DFT results

When Ca2NiPdZn [Imm2] is calculated with HSE12s, the softest optical mode frequency at q = 0 (negative if unstable) is 102.4 cm^-1. When Co4MgY [F-43m] is calculated with LDA, the magnetic moment per atom is 0.37 Bohr magnetons per atom. When Co3Si [Pm-3m] is calculated with HSE12s, the mean atomic volume is 11.8 Å3/atom. We ran HSE06+D3(BJ) on Sn2SiSe6 [R-3] and found that its theoretical E_gap is 1.05 eV.